Calculated properties

crystal & symmetry & functional & result \\
\hline
trigonal ZrVW & P3m1, #156 & DFT (PBE) & calculated E_gap 0.00 eV \\
monoclinic CaH(NH₂) & P2₁/c, #14 & DFT (r2SCAN) & volumetric mass density 1.58 g/cm³; energy relative to the most stable decomposition products 34 meV atom⁻¹; cohesion energy 3.42 eV atom⁻¹ \\
tetragonal EuRu₄B₄ & P4₂/nmc, #137 & DFT (PBE) & K_0 231 GPa \\
monoclinic Rh₂MoO₆ & P2, #3 & hybrid DFT (HSE06) & calculated E_gap 0.93 eV \\